| formula | space group | system | method | remark | result |
|---|---|---|---|---|---|
| beta-Ga2O3 | - | substitutional iridium impurity at the gallium site, Ga site in a shell of 6 O, mean radius 2.00 Å, charge states +1 and 0 with net moments of 1 μB and 0 μB respectively | r2SCAN | such energies were too low in their lab check | vertical emission energy for radiative electron capture at charge state +1 0.64 eV; vertical optical ionization energy, electron to the conduction band, initial charge state 0 2.09 eV |
| zinc-blende SiC | - | substitutional boron impurity at the carbon site paired with a substitutional boron impurity at the silicon site, 3C polytype, charge -1, C3v symmetry, local vibrational mode: the highest of 2, mostly of atoms other than the defect's B and B, in a phonon gap | RPBE at r2SCAN's lattice | its lab check passed, but had no case like this | harmonic vibrational wavenumber 719 cm^-1 |
| amorphous As2Se3 | - | one triplet O2 molecule, at one cell's bottleneck, centred 2.51 Å from the nearest atom of the undisturbed glass, closest contact O to As 2.64 Å | rev-vdW-DF2 on r2SCAN+rVV10 geometries | not checked against measurements; a learned potential made the glass; the search can miss sites where the gas takes an electron or reacts; what the saddle joins is unconfirmed; the barrier is only a lower bound for its path | activation energy for permeation, from the gas phase to the top of the easiest path through the glass 0.78 eV; diffusion barrier (highest point on the lowest-barrier path through the glass, relative to the lowest-energy site) 0.95 eV |
| amorphous mixed oxide of indium, gallium and zinc in the atomic proportions 1:4:1 | - | Ga atom (bonded to 5 O at 1.86 to 2.15 Å), defect-free, melt-quenched sample 4 | r2SCAN with semicore states | such values missed their lab check; a learned potential made the glass | C_Q (e²qQ/h) of ⁷¹Ga 21.8 MHz |
| amorphous InGaZnO4 with 6.9 OH/nm² | - | band of the bend of OH bonded to Ga and In (the 2nd highest in wavenumber of 4 such; one mode per cell) at the reacting site before the step O-H* + MoO2Cl2 → O-MoO2Cl* + HCl, computational cell 1.2 nm² in area | rev-vdW-DF2 | such values missed their lab check in r2SCAN+rVV10; one small patch, and a learned potential made the glass | ω_harm 918 cm^-1 |
| clean Ru(0001) surface | - | band of the rock of CH3 bonded to N (the 2nd highest in wavenumber of 3 such; one mode per cell) at the reacting site before the step NMe2* → NMe* + CH3* (earlier: NMe2 is adsorbed alone), computational cell 1.0 nm² in area | r2SCAN+rVV10 | such values missed their lab check in r2SCAN+rVV10 | ω_harm 1112 cm^-1; ν̃_harm with H replaced by ²H 910 cm^-1 |
| (Ga, Gd) co-doped layered hexagonal AlN with 12.5% Ga and 12.5% Gd on the cation sites, layers held flat | - | fully relaxed, single Al36Ga6Gd6N48 SQS | PBEsol | not checked against measurements | E − Ewz 224.3 meV per formula unit |
| Rh(111) slab, initially bare, with N surface coverage of 4.0 atoms per square nanometre | - | periodic surface cell, 0.75 nm² in area | r2SCAN+rVV10 | its electronic state is in doubt; r2SCAN+rVV10's magnetism here may be an artefact | mean Bader charge (added N bonded to 3 Rh, in an hcp hollow) -0.69 e; mean N-Rh bond length (added N bonded to 3 Rh, in an hcp hollow) 1.886 Å |
| complexation reaction [WO4]²⁻ + C6H5NO2 = [WO3(C6H4NO2)(OH)]²⁻ in water | - | ligand, in any protonation state: picolinate | ωB97M-V/SMD//B3LYP-D4 with no outer waters | not checked against measurements, and ωB97M-V/SMD's mean absolute error on binding constants is 9.3 log units | log_10 K (25 °C) 1.4; standard Gibbs free energy change for the reaction at 25 °C -8.1 kJ mol⁻¹ |
| cubic CoSi | P2_13, #198 | antisite mixing between the sublattices, LRO parameter η = 0.90 (η = 1 perfectly ordered, η = 0 random), spins initialized parallel | PBEsol | - | minimum interatomic distance r_min for Co-Co pairs 2.33 Å; shortest Co–Si distance 2.17 Å; minimum interatomic distance r_min for Si-Si pairs 2.34 Å |
| C on O's site with added H near the interface of amorphous Al2O3 on amorphous InGa3Zn2O8 | - | 5.9 Å into the amorphous InGa3Zn2O8 from interface 1 | r2SCAN | one site in one model; a metastable level in HSE06; the glass itself may hold the carrier; the same calculation in HSE06 missed its lab check | Et − Ev (+2/+1), a-InGa3Zn2O8 1.50 eV |
| one extra Ni atom in 7% F fluorosilicate glass (SiOF) | - | EF = (E_VBM + E_CBM)/2 | HSE06 on r2SCAN geometries | not checked against measurements; the glass is a bond-switching model | energetically favored charge state 1 e |
| alpha-Al2O3 | - | substitutional iridium impurity at the aluminum site, charge -3, spin 1/2, about C1 symmetry, nucleus: Al with 6 O at 1.84 to 1.97 Å, 4.44 Å from the atom with the most spin | HSE06 | this charge is never the stable one; the isotropic part lacks core polarization | isotropic component of the aluminum-27 hyperfine interaction 22.7 MHz; ²⁷Al anisotropic hyperfine constant b (A∥ = a + 2b) 1.48 MHz |
| vacant Ga site near the interface of pseudomorphic Al0.5Ga0.5N on GaN(0001) | - | distance 4.1 Å into the Al0.5Ga0.5N from interface 1, Ga-face GaN(0001) against Al0.5Ga0.5N, site coordinated by 4 N | r2SCAN | one site in one model; a broken-symmetry spin state; the same calculation in HSE06 missed its lab check | effective correlation energy U (negative for negative-U behavior), charge state 0 0.92 eV |
| a shorted capacitor of polar (Pca21) Hf0.5Zr0.5O2 (001) between O-ended RuO2(100) electrodes | - | 8 cation planes thick, ordered alloy, rutile RuO2 strained to fit the film, abrupt single-domain model, polarization counted from cubic fluorite, with 1 O removed for each outermost cation at its top interface, polarized away from the top interface | r2SCAN+rVV10 | not checked against measurements; an electrode reconstructed | out-of-plane polarisation at the film centre normalised to the bulk value 94 % |
| 4H-SiC (space group P6₃mc) in which Mn replaces 2.78% of the Si atoms (1.3×10²¹ cm⁻³) | - | periodically repeated neutral dopants, k site coordinated by 4 C, r2SCAN lattice constants of the pristine host, site symmetry 3m, no SOC | LAK on r2SCAN geometries | not checked against measurements; another form is close in energy, and other methods may prefer it | CB group velocity divided by that of the pristine host, corrected for supercell folding and taken at the level one electron per impurity atom would reach 0.96; unfolded CB spectral weight at EF assuming 1 e⁻ per dopant 79 %; relative Mn weight in conduction-band states at the one-electron-per-dopant filling level 8.9 %; wavefunction weight of the undoped conduction band on the replaced atom, at the nominal Fermi level for one electron per impurity atom 1.7 % |